Within HSE06, C_i near the SiO2/4H-SiC(11-20) interface (0.7 Å into the amorphous SiO2 from interface 2, bonded to 1 C + 1 O at charge +2, bonded to 1 O + 2 Si at charge -2) (remark: one site in one model; includes a wider rearrangement of the stack; this method missed its lab check; includes rebonding) is found to have an ε_vert(-1 → 0) − E_VBM of 4H-SiC of 1.91 eV, an E_relax after vertical transition (-1 → 0) of 1.20 eV and a configuration coordinate displacement ΔQ for the 0/-1 transition of 6.4 amu^½ Å.